Formula	Space group	System	Functional	Remark	Result
gas-phase ion-pair formation e⁻ + Cr(acac)2 → Cr(acac)⁺ + acac⁻ + e⁻	-	acac: acetylacetonato	ωB97M-V//ωB97X-D3(BJ)	not checked against measurements	minimum energy thermochemically required for the reaction at 0 K 8.23 eV
H2S adsorbed on bare monoclinic HfO2(001)	-	coverage 0.95 per nm², reacted: split into SH (on Hf) and H (on O), 1 S-H bond opened	RPBE-D3//r2SCAN+rVV10	not checked against measurements; the surface is metastable, as it has a lower form; other products may be lower	reactive adsorption energy relative to the gas-phase molecule (negative = exothermic) -1.86 eV
N in place of one Si atom 4.1 Å below the Si-terminated NbSi2(10-12) surface	-	N relaxes off the site	rev-vdW-DF2	-	N z-coordinate relative to the top atoms of the clean slab (positive towards vacuum) -3.18 angstrom; off-site relaxation distance of nitrogen 1.21 angstrom; shortest N–Si distance 1.83 angstrom; shortest N–Nb distance 1.96 angstrom; Bader charge on N -1.58 e; largest host-lattice atomic displacement u_max 0.20 angstrom
amorphous GaZnO_x (Ga/Zn = 5/1)	-	O atom (bonded to 2 Ga and 2 Zn; to 1 Ga and 2 Zn without the defect; 2.40 Å from the defect) at an O vacancy (charge 0; the missing O was bonded to 3 Ga; nearest metals Ga at 1.4 Å, Ga at 1.5 Å, Ga at 2.1 Å, Ga at 3.2 Å and Ga at 3.3 Å)	LAK on r2SCAN geometries	such values missed their lab check; a learned potential made the glass; the sign means little, as η is near 1	¹⁷O NMR quadrupolar coupling parameter C_Q -2.31 MHz
decomposition of *CNH to *NH and *C over PtSi(011) with Si termination (axis convention b < a < c)	-	-	rev-vdW-DF2	the surface itself rearranges	C-N bond length in the transition state (breaking bond) 2.22 angstrom; imaginary frequency of the transition state (magnitude, rigid slab) 355 cm⁻¹; net charge on the adsorbate at the saddle point (Bader partitioning) -1.85 e; change in forward activation energy on including zero-point energy -0.02 eV
oxygen vacancy, amorphous InGaZnO4, 270 K/ps cooling	-	168-atom sample no. 8, Fermi level at the conduction band minimum, against ½O2	DD-PBE0	a learned potential made the glass; not checked against measurements; corrected for the glass's own relaxation	minimum formation energy among the sites for charge +2 3.34 eV
ordinary bond between two Si atoms near the SiO2/Si(001) boundary in model 2	-	1.9 Å into the Si from interface 1, at a site bonded to 2 O + 2 Si	HSE06	one site in one model; one charge is only metastable; this method missed its lab check; includes rebonding	total mass-weighted displacement, +2/0 13.3 amu^½ Å
bare Ir(111)	-	C atom (in C6H18N3Si; bonded to 3 H and N; C-N 1.48 Å; one of 5 alike) of reacted SiH(NMe2)3 (split into C6H18N3Si (on Ir) and H (on Ir)), coverage 0.98 per nm²	RPBE ΔSCF on r2SCAN+rVV10 geometries	its lab check passed, but had no case like this; other products may be lower	EB(C 1s) (EF = 0, calibrated to one experimental line) 285.44 eV
beta-Ga2O3	C2/m	Ga-site Re, on the 4i site with 6 O neighbours at a mean 2.00 Å	HSE06	spin-orbit coupling matters here, and is left out; less sure for a partly filled d or f shell; the carriers may be the host's own; a charge may not be stable; the host's gap may be too narrow	ε(+4/+3) − Ev 0.34 eV; Ec − ε(+4/+3) 3.88 eV
amorphous HfSiO4	-	reaction Hf-O + NH3 → Hf-NH2 + H-O of one molecule with one Hf-O bond, at one 2.11 Å bond picked as typical, with the attacked Hf bonded to 6 O, and the leaving O to 1 Si and 2 Hf at angles of 92° and 135° to the bond	r2SCAN on r2SCAN+rVV10 geometries	the same calculation in r2SCAN+rVV10 missed its lab check on reaction energies; a learned potential made the glass; other bonds change too; the search is unsure in glasses with a metal; the attacked bond doesn't fully break	energy change on reaction, starting from the free gas and the gas-free glass (negative when favoured) 1.61 eV
a-SiO2 with an OH site density of 4.1 sites/nm²	-	reaction Mo(CO)6 → Mo(CO)5* + CO at a full inhibitor layer of 1,3-dimethylimidazol-2-ylidene (bound by IMe + H* → C5H9N2*; 0.7 per nm²), 1.45 nm² cell	ωB97M-V//r2SCAN+rVV10	not checked against measurements; one patch of a glass that a learned potential made; the slab has a lower form	reaction energy from the separated reactants to the adsorbed products -0.33 eV; net reaction energy with reactants and products at infinite separation -0.12 eV
Fe–Ni pair (neutral atoms, isolated)	-	lowest electronic state found, spin-unrestricted	scalar-relativistic r2SCAN	spin-contaminated, so the true ground state's may differ	2M_S at R = 0.3 Å 2; 2M_S at R = 0.5 Å 2; 2M_S at R = 1.1 Å 2
OH⁻ attack on a Si(OH)3-OSiF3 cluster representing SiO2 with Si–O bond rupture in aqueous medium	-	3 further explicit waters, etchant at 1 mol/L, associative path	ωB97M-V/C-PCM//B3LYP-D4	this method missed its lab check	reactant-complex free energy at 25 °C, referenced to the free reactants -27.9 kJ/mol; free energy of activation from the separated reactants to the first transition state at 25 °C (Si–O bond formation with 2 hydrogen transfers) 18.7 kJ/mol; Gibbs free energy change for forming the intermediate adduct from the separated reactants at 25 °C -28.2 kJ/mol; Gibbs free energy of TS2 (Si–O bond cleavage) relative to the separated reactants at 25 °C -16.1 kJ/mol; free energy of the product complex with respect to the isolated reactants at 25 °C -49.9 kJ/mol
gaseous IrF6	-	name: iridium hexafluoride	ωB97X-D3(BJ)	-	charge on the Ir atom from Hirshfeld population analysis (HPA) 0.87 e; Hirshfeld atomic charge of each F -0.15 e; Hirshfeld spin population on the Ir atom 1.86; integrated spin density on each F atom (Hirshfeld partitioning) 0.19
gas-phase dissociative electron attachment e⁻ + ZnMe(NHtBu) → Zn(NHtBu)⁻ + CH3	-	-	r2SCAN-D4//ωB97X-D3(BJ)	not checked against measurements	minimum energy thermochemically required for the reaction at 0 K 1.81 eV
amorphous In-Ga-Zn oxide (In:Ga:Zn = 4:2:3)	-	In atom (bonded to 5 O and 1 H; to 5 O without the defect; 2.16 Å from the defect) at an O vacancy holding one H (charge +1; as H on metal; the missing O was bonded to 3 In; nearest metals In at 2.0 Å, In at 2.5 Å, Zn at 2.8 Å, In at 2.9 Å and In at 3.3 Å)	HSE06 on r2SCAN geometries	such values missed their lab check, which had only other elements; a learned potential made the glass	¹¹⁵In nuclear quadrupole coupling constant (C_Q) -356 MHz